{"formula": "rhombohedral ScSbSe₂Te", "sg": "#160", "xc": "DFT-LDA", "remark": "without LO-TO splitting", "maximum zone-center phonon frequency (no LO-TO splitting) [cm⁻¹]": 258}
{"formula": "cubic ordered Sn₀.₆₂₅Ge₀.₃₇₅", "sg": "#215", "case": "P dopant on a Ge site (P(Ge)), 1-in-12 replacement", "xc": "DFT (r2SCAN)", "mean density of states in a window of roughly ±0.4 eV centred on E_F [states/eV per atom]": 0.119}
{"formula": "rhombohedral Zr₂PdNiSn₂", "sg": "#160", "case": "neutral Pd on the Zr site (Pd(Zr)) (10-fold site), 24 atoms per supercell, pure elements as reference", "xc": "DFT (PBEsol)", "energy of formation [eV]": 3.3}
{"formula": "rhombohedral TiTaC₂", "sg": "#166", "case": "(11-20) surface plane, 7.7 Å thick layer", "xc": "MACE-MPA-0 (machine-learned potential)", "surface energy γ [J/m²]": 3.1}
{"formula": "rhombohedral Fe₂Ni₃", "sg": "#166", "case": "(10-11) surface plane, 6.4 Å thick layer", "xc": "DFT (PBEsol)", "magnetic moment per atom [Bohr magnetons per atom]": 1.5}
{"formula": "orthorhombic Nb₂RhGa", "sg": "#47", "case": "(110) surface plane, 11.6 Å thick layer", "xc": "DFT (PBEsol)", "mean nearest-neighbour distance [Å]": 2.683, "z_max − z_min of the slab's atomic positions [Å]": 9.899, "shortest nearest-neighbor distance [Å]": 2.644}
{"formula": "Si2CGe", "sg": "R3m", "case": "(11-20) surface, 3.4 Å film", "xc": "DFT (PBEsol)", "remark": "doubtful: it includes the strain energy of another functional's geometry", "surface energy γ [J/m²]": 0.6}
{"formula": "Heusler ScCu₂In", "sg": "#225", "case": "(110) surface plane, 9.1 Å thick layer", "xc": "WC", "remark": "doubtful: it includes the strain energy of another functional's geometry", "surface energy γ [J/m²]": 1.6}
{"formula": "orthorhombic Ca₆N₂AsP", "sg": "#31", "xc": "DFT (PBEsol)", "cell volume per atom [Å^3/atom]": 21}
{"formula": "monoclinic ordered Sn₀.₅Ge₀.₅Sb₂Se₄", "sg": "#8", "xc": "PBE+D3(BJ)", "cell volume per atom [Å^3/atom]": 26}
{"formula": "tetragonal Mg₂AlN₂I", "sg": "#119", "case": "Li dopant on a Mg site (Li(Mg)) (4-fold site), 1-in-10 replacement", "xc": "SevenNet-0 (machine-learned potential)", "ΔE_sub [eV]": 1.4}
{"formula": "rhombohedral TaMo", "sg": "#166", "xc": "DFT (r2SCAN)", "mean density of states in a window of roughly ±0.4 eV centred on E_F [states/eV per atom]": 0.769}
{"formula": "In3GaSe2S2", "sg": "P3m1", "xc": "PET-OMat-S+D3(BJ) (machine-learned potential)", "ΔH_f [eV per atom]": -0.6}
{"formula": "monoclinic ordered W₀.₅Mo₀.₅SSe", "sg": "#8", "xc": "DFT-LDA", "remark": "doubtful: it includes the strain energy of another functional's geometry", "ΔH_f [eV per atom]": -0.8}
{"formula": "Rh3Co2Ru7", "sg": "P-62m", "xc": "SevenNet-0 (machine-learned potential)", "incompressibility [GPa]": 219}
{"formula": "trigonal ordered In₀.₅Ga₀.₅P", "sg": "#156", "case": "Si dopant on an In site (Si(In)) (site 1 of 2), 1-in-8 replacement", "xc": "DFT (PBEsol)", "cell parameter a [Å]": 7.988, "unit cell dimension c [Å]": 6.459, "average bond length at the dopant site (4 nearest neighbors) [Å]": 2.305, "relative variation of the volume per atom [%]": -1.712}
{"formula": "orthorhombic lanthanum tritelluride", "sg": "#63", "xc": "PBEsol+D3(BJ)", "remark": "doubtful: it includes the strain energy of another functional's geometry", "ΔH_f [eV per atom]": -1.1}
{"formula": "rhombohedral ordered LiTa₀.₅Nb₀.₅O₃", "sg": "#146", "case": "neutral Ta vacancy (V(Ta)), 40 atoms per supercell, pure elements as reference", "xc": "PET-OMat-S+D3(BJ) (machine-learned potential)", "energy of formation [eV]": 16.5}
{"formula": "monoclinic ordered MgSi₀.₅Ge₀.₅O₃", "sg": "#8", "xc": "DFT (PBEsol)", "incompressibility [GPa]": 129}
{"formula": "tetragonal ordered In₀.₅Ga₀.₅N", "sg": "#122", "xc": "DFT (PBE)", "cell volume per atom [Å^3/atom]": 14}
{"formula": "SrSO3", "sg": "P21/m", "xc": "LAK", "remark": "doubtful: it includes the strain energy of another functional's geometry", "ΔH_f [eV per atom]": -2.5, "measured": "SrSO3 (phase not stated): formation enthalpy = -1177 kJ/mol (298 K)"}
{"formula": "trigonal MgCdZnTe₃", "sg": "#156", "xc": "hybrid DFT (HSE06)", "calculated widest DOS gap near the Fermi level E_F [eV]": 1.929, "calculated electronic gap between occupied and empty levels [eV]": 1.929}
{"formula": "rhombohedral ordered In₁.₅Al₀.₅O₃", "sg": "#146", "case": "neutral interstitial Li (Liᵢ), 40 atoms per supercell, pure elements as reference", "xc": "DFT (r2SCAN)", "remark": "doubtful: it includes the strain energy of another functional's geometry", "energy of formation [eV]": 0.2}
{"formula": "trigonal ordered CdS₀.₇₅Se₀.₂₅", "sg": "#156", "case": "neutral S on the Se site (S(Se)), supercell of 32 atoms", "xc": "DFT (PBEsol)", "average outward movement of the atoms coordinating the defect site [Å]": -0.080, "largest displacement of a host atom [Å]": 0.108}